Calculated properties

[r2SCAN] W substituting for Al at the coincidence interface of Al-terminated θ-CuAl2(001) with Ti(0001), one solute atom per 1.08 nm², matched at 3:15 surface cells, rotated by 15°, Ti strained by 0.1% and -3.6% (remark: this method missed its lab check; an idealized interface, with no sites tried inside the Ti; the partner has distorted; the host has moments that may be an artifact; the interface was relaxed in a higher electronic state; the conductor would break within itself first; the fracture surfaces are metastable): ΔW_sep per solute atom (Rice-Wang), solute on the CuAl2 fracture surface, negative for embrittlement = 1.00 eV, ΔW_sep (solute on the CuAl2 fracture surface) = 0.15 J m⁻²
[HSE06-D3(BJ)//r2SCAN+rVV10 with a ωB97M-V cluster correction] SiO2 (amorphous, F coverage 4.1 nm⁻²), etch step (*O)3SiF + ClF3(g) → (*O)2SiF2 + *OClF2 (ClF3 breaking the Si-O back bond), at the Si that starts bonded to F at 1.56, O at 1.61, O at 1.62 and O at 1.64 Å, whose 1.64 Å bond breaks, 1.45 nm² cell (remark: not checked against measurements; one patch of a glass that a learned potential made; one site of one small amorphous model; the surface is metastable, as it has a lower form): adsorption energy E_ads before reaction (negative = exothermic) = -0.38 eV, energy change on forming the product from the separated reactants = -1.16 eV
[PBEsol ΔSCF on r2SCAN+rVV10 geometries] bare GaN(10-10), O atom (in C6O5W; bonded to C, and to Ga of the surface; O-C 1.19 Å, O-surface Ga 2.14 Å) of reacted W(CO)6 (split into C6O5W (on Ga and N) and O (on Ga)), coverage 1.01 per nm² (remark: its lab check passed, but had no case like this; other products may be lower): O 1s core ionization energy (relative to the vacuum level of the surface with no adsorbate, calibrated using one experimental peak) = 537.88 eV
[binary-encounter-Bethe (BEB) theory on Hartree-Fock orbitals with an ωB97M-V threshold] gaseous SnCl2(OiPr), name: dichloro(isopropoxo)tin (remark: this method missed its lab check): peak value of the total electron ionisation cross-section Q_ion = 18.4 Å²
[r2SCAN] m-hafnium oxide, Sn–S defect pair (Sn(Hf)–S(O)), charge +4, at a 3-fold site of O, C1 symmetry, local vibrational mode: the 2nd highest of 2, mainly a stretch of O-S: squared amplitude of the normalised mass-weighted eigenvector on one O atom at a distance of 1.59 Å from the defect S = 0.65, fractional contribution of the defect's sulfur atom to the kinetic energy of the mode = 0.26
[r2SCAN] m-ZrO2 (space group P21/c) with substitutional La at 6.25% and Sc at 6.25% of cation sites plus charge-compensating vacancies at 3.12% of O sites, stress-free, one quasi-random Zr28La2Sc2O62 cell: mean static relative permittivity at constant strain = 20.6, lowest eigenvalue of the clamped static dielectric tensor = 17.7, intermediate principal value of the clamped static dielectric tensor = 21.2, ε_max^S (static, largest principal value) = 22.9
[r2SCAN+rVV10] RuCp2 adsorbed on Si(100)-(2×1), with one Br on each dimer atom, coverage 0.85 per nm², intact: deformation energy of the surface = 0.00 eV, E(adsorbate in adsorbed geometry) − E(relaxed free adsorbate) = 0.01 eV, E_int between the deformed adsorbate and surface = -0.63 eV, nonlocal correlation contribution to the adsorption energy (dispersion) = -0.41 eV
[LAK on r2SCAN geometries] 4H-SiC (space group P6₃mc) in which V replaces 2.78% of the C atoms (1.3×10²¹ cm⁻³), periodic array of neutral dopants, site beside 4 Si (hexagonal), at the undoped r2SCAN lattice, site symmetry m, no spin-orbit coupling (remark: not checked against measurements; another form is close in energy, and other methods may prefer it): calculated centre of the lowest majority-spin V d defect level in the gap relative to the valence-band edge = 0.53 eV, calculated bottom of the lowest majority-spin V d level in the gap (above the valence band edge) = 0.32 eV, calculated top of the lowest majority-spin V d-derived in-gap level above the valence band maximum = 0.74 eV, occupancy of the lowest-energy majority-spin V d level within the gap = 100 %, share on V of the lowest majority-spin V d level in the gap = 49 %
[r2SCAN] Bi at the Σ9 (114)[1-10] symmetric tilt grain boundary in fcc Cu, one solute atom per 1.08 nm² (remark: not checked against measurements): ΔE_seg,FS from substitutional bulk Cu, minimum-energy site on either fracture surface, negative if bound = -3.06 eV
[DD-PBE0 on r2SCAN+rVV10 geometries] rutile TiO2 with 1 Ti replaced by Gd and 1 by Ta in a supercell of 16 formula units, lowest arrangement found, stress-free, space group Cm (remark: not checked against measurements; the rutile cell can't hold a distortion that may lower it; 4f levels left out): calculated bandgap energy = 3.08 eV
[r2SCAN+rVV10] non-crystalline InGaZnO4 with 6.9 surface OH per nm², reaction O-H* + Ta(NMe2)5 → O-Ta(NMe2)4* + HNMe2 (first ligand exchange), 1.16 nm² cell (remark: not checked against measurements; one patch of a glass that a learned potential made; other bonds change too): energy of reaction between isolated reactants and isolated products = -2.54 eV, ΔE_rxn from the separated reactants to the adsorbed products, prior to desorption = -3.07 eV, desorption energy of the gas-phase product = 0.53 eV
[PBE0-D3(BJ)/SMD//B3LYP-D4 with 12 explicit outer waters] binding of C2H8N2 to [Ga(C2H8N2)2(H2O)2]³⁺ in water to give [Ga(C2H8N2)3]³⁺ and 2 H2O, ligand, in any protonation state: ethylenediamine (remark: the same calculation in ωB97M-V/SMD missed its lab check; the method's mean absolute error on like measurements is 3.3 log units; a structure keeps a stray imaginary mode): log₁₀ K_bind (25 °C) = 8.9
[r2SCAN+rVV10] initially bare Nb(110), after adsorbing 6.5 I per nm², 0.92 nm² cell (remark: this method missed its lab check on level shifts): Φ = 3.86 eV, work-function difference, modified minus unmodified surface = -0.83 eV
[HSE06] hafnium silicate [I4_1/amd], vacancy–La defect pair (Va(O)–La(Hf)), charge -2, spin 1/2, about Cs symmetry, nucleus: O with 1 Si at 1.60 Å, 1 Hf at 2.06 Å and 1 La at 2.62 Å, 4.63 Å from the atom with the most spin: ¹⁷O Fermi contact term = -7.42 MHz, anisotropic ¹⁷O hyperfine coupling constant b (A∥ = a + 2b) = -0.79 MHz, eQV_zz/h at the ¹⁷O nucleus = -3.58 MHz, asymmetry parameter of the electric-field-gradient (EFG) tensor = 0.04, net spin within the atom's Voronoi cell = 0.007 electrons, net s-electron spin within the atom's projector augmented-wave sphere = 0.001 electrons
[r2SCAN with a full core hole] amorphous indium-zinc oxide (1:3 In:Zn), O atom (neighbours Zn at 1.97 Å (which has 4 O), Zn at 2.00 Å (4 O), Zn at 2.03 Å (4 O), Zn at 2.15 Å (4 O); 2.53 Å from the defect) at an O vacancy (charge +2; the missing O was bonded to 4 Zn; nearest metals Zn at 2.2 Å, Zn at 2.4 Å, Zn at 2.5 Å, Zn at 2.8 Å and Zn at 3.5 Å), 1 eV broadening, energy scale calibrated to ZnO's measured peak (remark: such values missed their lab check; a learned potential made the glass): photon energy at which the O K-edge absorption cross section first reaches 0.25 Mb = 531.59 eV, centre of gravity of the oxygen K-edge X-ray absorption spectrum over 528–548 eV = 538.37 eV, O K-edge XANES peak energy (peak 1 of 2) = 534.9 eV, O K-edge NEXAFS peak energy (2nd peak out of 2) = 543.2 eV
[PBEsol ΔSCF on r2SCAN+rVV10 geometries] pristine Ni(111), O atom (in C5MoO5; bonded to C, and to Ni of the surface; one of 2 alike) of reacted Mo(CO)6 (split into C5MoO5 (on Ni) and CO (on Ni)), coverage 1.20 per nm² (remark: its lab check passed, but had no case like this; other products may be lower): O 1s core-level binding energy (CLBE, Fermi-level reference, aligned to one measured peak) = 531.04 eV